{"formula": "PtAuZn₂", "sg": "Pmmm", "xc": "r2SCAN", "elastic constant (C44) [GPa]": 56.4, "elastic constant (C55) [GPa]": 38.7, "elastic constant (C66) [GPa]": 60.4}
{"formula": "CaYPd₅Si₂", "sg": "P4/mmm", "xc": "r2SCAN", "elastic constant (C11) [GPa]": 159, "elastic constant (C12) [GPa]": 92.5, "elastic constant (C13) [GPa]": 104, "elastic constant (C33) [GPa]": 170, "elastic constant (C44) [GPa]": 65.5, "elastic constant (C66) [GPa]": 47.3}